{"formula": "Ti2Pt3", "sg": "Cmcm, orthorhombic", "case": "(010) surface, 9.5 Å thin film", "xc": "vdW-DF3-opt2", "remark": "doubtful: it includes the strain energy of another functional's geometry", "γ_surf [J m⁻²]": 1.85}
{"formula": "Sn3Si5C6Ge2", "sg": "R3m, rhombohedral", "case": "N-on-C substitution (site 3 of 6), 16.7% N-doped", "xc": "HISS", "electronic density of states near the Fermi level (within about 0.4 eV) [states/eV per atom]": 0.187}
{"formula": "Cr3C2", "sg": "Cmcm", "case": "W substituting for Cr (site 1 of 2), 1 in 18", "xc": "hybrid DFT (HSE06)", "electronic density of states near the Fermi level (within about 0.4 eV) [states/eV per atom]": 0.470}
{"formula": "Ca2Ti2SnO8", "sg": "C2/m, monoclinic", "case": "(110) surface, 15.8 Å thin film", "xc": "DFT-PBEsol", "γ_surf [J m⁻²]": 0.89}